First-principles data

Crystal	Space group	System	Functional	Remark	Result
BaPdSn(110) surface	#198	10.0 Å thick film	DFT-HSE06	-	theoretical E_gap 0.0 eV
Mg2Zn3S3O2	#1	-	DFT-PBEsol	doubtful	harmonic average of the effective mass of holes over crystal directions 0.605 m₀
LaRhAl4Si2	#123	Sn replacing Al, substitution level 1/16	DFT-HSE06	-	electronic density of states near the Fermi level (within about 0.4 eV) 0.235 states/eV per atom
Hf6In2S(111) surface	#225	21.0 Å thick film	r²SCAN+D3(BJ)	-	specific surface energy 2.3 J m-2